With r2SCAN, we obtain for a neutral Ca vacancy in Sr2CaMoO6 (P21/c) (Ca-rich) a defect formation energy of 8.82 eV.